DFT results

GaCu2BS4 (I-4), at 300 K; r²SCAN; lattice thermal conductivity: 6.9 W/(m K); isotopically pure lattice thermal conductivity: 7.0 W/(m K); lattice thermal conductivity in 100 nm grains: 3.3 W/(m K); lattice thermal diffusivity: 3.2 mm²/s; isochoric heat capacity: 2.14 MJ/(m³ K); heat capacity weighted anharmonic linewidth percent of frequency: 1.9
TiGeMoO6 (P-31c), at 300 K; r²SCAN+U; lattice thermal conductivity (a): 8.8 W/(m K); lattice thermal conductivity (b): 8.8 W/(m K); lattice thermal conductivity (c): 9.8 W/(m K)
antifluorite Rb2Se, at 300 K; r²SCAN+rVV10; lattice thermal conductivity: 2.5 W/(m K); isotopically pure lattice thermal conductivity: 2.6 W/(m K); lattice thermal conductivity in 100 nm grains: 1.7 W/(m K); lattice thermal diffusivity: 2.6 mm²/s; isochoric heat capacity: 0.97 MJ/(m³ K); heat capacity weighted anharmonic linewidth percent of frequency: 3.9
Y2GeO5 (C2/c), at 300 K; r²SCAN; lattice thermal conductivity (a): 3.3 W/(m K); lattice thermal conductivity (b): 3.4 W/(m K); lattice thermal conductivity (c): 3.0 W/(m K)